HISS run on NbPdSi in Pnma, +2% uniaxial strain along [100] finished: volume = 15 Å³ per atom
DFT (r2SCAN) run on Hf₄PbC₂As in P6̄m2, #187 finished: volume = 17 Å³ per atom